When Ga on Si's site next to S on O's site in alpha-quartz SiO2 (P3221) (charge -1, atom: S with 1 Si at 2.04 Å and 1 Ga at 2.20 Å, part of the defect) is calculated with r2SCAN ΔSCF (remark: such values missed their lab check, which had only other elements), the S 2p binding energy minus that of sulfur substituting for oxygen in charge state 0 is -1.50 eV, the S 2p initial-state CLS vs. S_O (q = 0) is -1.35 eV and the core-hole screening contribution to the S 2p binding-energy shift with respect to substitutional S_O with charge 0 is -0.15 eV. When the Cl–vacancy complex (Cl_{S}–V_{S}) in tungstenite (tungsten disulfide) (P6_3/mmc) (2H polytype, at the measured lattice, charge +1, atom: S with 3 W at 2.39 to 2.41 Å, 3.1 Å from the defect) is calculated with HSE06 ΔSCF on r2SCAN geometries (remark: such values missed their lab check, which had only other elements), the S 2p XPS chemical shift relative to the defect-free host is 0.55 eV.